r2SCAN meta-GGA gives the Ga_As defect near the Al2O3/In0.5Ga0.5As(001) interface with cation termination (interface 1 (Al2O3 on the upper cation-terminated (001) face of In0.5Ga0.5As), 2.6 Å into In0.5Ga0.5As, bonded to 2 Ga + 2 In) (remark: one site in one model; one charge is only metastable; includes a wider rearrangement of the stack; not converged with the cell's size; its depth differs with its charge; the same calculation in HSE06 missed its lab check) a +2/+1 CTL relative to the In0.5Ga0.5As VBM of 0.35 eV and a +1/0 CTL relative to the In0.5Ga0.5As VBM of -0.25 eV.
HSE06 hybrid DFT gives In at the P site near the interface of pseudomorphic In0.5Ga0.5As on an InP(001) substrate (2.1 Å deep in InP, measured from interface 1, 4-fold coordinated by In) (remark: one site in one model; one charge is only metastable; this method missed its lab check) a +2/+1 CTL relative to the In0.5Ga0.5As VBM of -0.15 eV, an EC − Et (+2/+1, In0.5Ga0.5As) of 0.66 eV, a +2/+1 CTL relative to the InP VBM of 0.31 eV, an EC − Et (+2/+1, InP) of 1.01 eV, a -1/-2 CTL relative to the In0.5Ga0.5As VBM of 0.89 eV and an EC − Et (-1/-2, In0.5Ga0.5As) of -0.38 eV.